Simulation summary

Formula & Symmetry & Method & Result \\
\hline
ZnNpF6·3H2O & C2/c & r²SCAN+U & minimum O–H interatomic distance 0.97 Å; minimum H–F interatomic distance 1.68 Å; minimum Zn–F interatomic distance 2.00 Å; minimum Np–F interatomic distance 2.24 Å \\
Ca2IrSi3 & Fmmm & DFT (r2SCAN) & minimum Ir–Si interatomic distance 2.30 Å; minimum Ca–Si interatomic distance 3.15 Å \\
C9H17B9FeO2 & P-1 & r²SCAN+rVV10 & minimum H–C interatomic distance 1.08 Å; minimum C–O interatomic distance 1.14 Å; minimum H–B interatomic distance 1.19 Å; minimum Fe–H interatomic distance 1.61 Å \\
C14H10F2O4S2 & P-1 & r²SCAN+rVV10 & minimum C–H interatomic distance 1.08 Å; minimum C–F interatomic distance 1.33 Å; NN C–C separation 1.36 Å; minimum C–O interatomic distance 1.40 Å; minimum C–S interatomic distance 1.72 Å \\